| compound | space group | method | result |
|---|---|---|---|
| LaSiBO5 | P3_1 | DFT-r2SCAN | one-dimensional rms displacement of La atoms at 298 K 0.069 Å; one-dimensional rms displacement of Si atoms at 298 K 0.061 Å; one-dimensional rms displacement of B atoms at 298 K 0.068 Å; one-dimensional rms displacement of O atoms at 298 K 0.085 Å |
| ScGeSbO6 | P4_2nm | DFT-r2SCAN | one-dimensional rms displacement of Sc atoms at 298 K 0.062 Å; one-dimensional rms displacement of Ge atoms at 298 K 0.054 Å; one-dimensional rms displacement of Sb atoms at 298 K 0.050 Å; one-dimensional rms displacement of O atoms at 298 K 0.070 Å |
| rock-salt gadolinium monotelluride | - | r2SCAN+rVV10 | one-dimensional rms displacement of Gd atoms at 298 K 0.114 Å; one-dimensional rms displacement of Te atoms at 298 K 0.101 Å |
| Rb2LiLa(BO3)2 | P21/c | DFT-r2SCAN | one-dimensional rms displacement of Rb atoms at 298 K 0.135 Å; one-dimensional rms displacement of Li atoms at 298 K 0.110 Å; one-dimensional rms displacement of La atoms at 298 K 0.082 Å; one-dimensional rms displacement of B atoms at 298 K 0.096 Å; one-dimensional rms displacement of O atoms at 298 K 0.117 Å |
| ThIr3B2 | P6/mmm | DFT-r2SCAN | one-dimensional rms displacement of Th atoms at 298 K 0.071 Å; one-dimensional rms displacement of Ir atoms at 298 K 0.073 Å; one-dimensional rms displacement of B atoms at 298 K 0.084 Å |
| YbPdH3 | Pm-3m | DFT-r2SCAN | one-dimensional rms displacement of Yb atoms at 298 K 0.092 Å; one-dimensional rms displacement of Pd atoms at 298 K 0.086 Å; one-dimensional rms displacement of H atoms at 298 K 0.169 Å |
| Ag2CuSbS4 | I-42m | DFT-r2SCAN | one-dimensional rms displacement of Ag atoms at 298 K 0.190 Å; one-dimensional rms displacement of Cu atoms at 298 K 0.144 Å; one-dimensional rms displacement of Sb atoms at 298 K 0.102 Å; one-dimensional rms displacement of S atoms at 298 K 0.126 Å |
| Sr3GaP3 | Cmce | r2SCAN+rVV10 | one-dimensional rms displacement of Sr atoms at 298 K 0.101 Å; one-dimensional rms displacement of Ga atoms at 298 K 0.090 Å; one-dimensional rms displacement of P atoms at 298 K 0.097 Å |
| PrIr2Ge2 | P4/nmm | DFT-r2SCAN | one-dimensional rms displacement of Pr atoms at 298 K 0.080 Å; one-dimensional rms displacement of Ir atoms at 298 K 0.072 Å; one-dimensional rms displacement of Ge atoms at 298 K 0.075 Å |
| CaLaPS | R3m | r2SCAN+rVV10 | one-dimensional rms displacement of Ca atoms at 298 K 0.092 Å; one-dimensional rms displacement of La atoms at 298 K 0.079 Å; one-dimensional rms displacement of P atoms at 298 K 0.084 Å; one-dimensional rms displacement of S atoms at 298 K 0.090 Å |
| Lu2WO6 | P2/c | DFT-r2SCAN | one-dimensional rms displacement of Lu atoms at 298 K 0.063 Å; one-dimensional rms displacement of W atoms at 298 K 0.053 Å; one-dimensional rms displacement of O atoms at 298 K 0.074 Å |
| rock-salt LaP | Fm-3m | r2SCAN+rVV10 | one-dimensional rms displacement of La atoms at 298 K 0.076 Å; one-dimensional rms displacement of P atoms at 298 K 0.084 Å |
| PrPt3B | P4mm | DFT-r2SCAN | one-dimensional rms displacement of Pr atoms at 298 K 0.078 Å; one-dimensional rms displacement of Pt atoms at 298 K 0.070 Å; one-dimensional rms displacement of B atoms at 298 K 0.085 Å |
| BaMnF5 | P2_12_12_1 | r2SCAN+U | one-dimensional rms displacement of Ba atoms at 298 K 0.105 Å; one-dimensional rms displacement of Mn atoms at 298 K 0.094 Å; one-dimensional rms displacement of F atoms at 298 K 0.128 Å |
| KNaPrNbO5 | P4/nmm | DFT-r2SCAN | one-dimensional rms displacement of K atoms at 298 K 0.163 Å; one-dimensional rms displacement of Na atoms at 298 K 0.095 Å; one-dimensional rms displacement of Pr atoms at 298 K 0.075 Å; one-dimensional rms displacement of Nb atoms at 298 K 0.070 Å; one-dimensional rms displacement of O atoms at 298 K 0.098 Å |
| Ba7Ag(BO3)6 | P-1 | DFT-r2SCAN | one-dimensional rms displacement of Ag atoms at 298 K 0.083 Å; one-dimensional rms displacement of Ba atoms at 298 K 0.107 Å; one-dimensional rms displacement of B atoms at 298 K 0.099 Å; one-dimensional rms displacement of O atoms at 298 K 0.119 Å |